Computed values

1. ScKS2 (space group #166), (10-17)-oriented surface: DFT (r2SCAN) surface energy 0.5 J m⁻²
2. Nb5Se8 (space group #12), (100)-oriented surface: r2SCAN+rVV10 surface energy 0.2 J m⁻²
3. CuAu-type GaInP2, (100)-oriented surface: DFT (r2SCAN) surface energy 0.8 J m⁻²
4. SnHgAg2TeSe3 (space group #8), (110)-oriented surface: r2SCAN+rVV10 surface energy 0.4 J m⁻²
5. RuSi4P4 (space group #1), (101)-oriented surface: DFT (r2SCAN) (remark: may be polar) surface energy 1.5 J m⁻²
6. NbTiN2 (space group #194), (20-21)-oriented surface: DFT (r2SCAN) surface energy 2.1 J m⁻²
7. orthorhombic NaTaO3 (space group Pnma), (010) surface: DFT (r2SCAN) surface energy 1.2 J m⁻²
8. ZnLa2O4 (space group #64), (001)-oriented surface: r2SCAN+rVV10 surface energy 1.2 J m⁻²
9. CuGeON (space group Pmc21), (110) surface: r2SCAN+rVV10 surface energy 1.6 J m⁻²
10. Ga5Li (space group #191), (11-21)-oriented surface: r2SCAN+rVV10 (remark: perhaps lowered by a distortion) surface energy 0.2 J m⁻²
11. Ni9MgLa2 (space group #160), (11-26)-oriented surface: DFT (r2SCAN) surface energy 1.6 J m⁻²
12. CoFe4 (space group #87), (501)-oriented surface: DFT (r2SCAN) surface energy 2.8 J m⁻²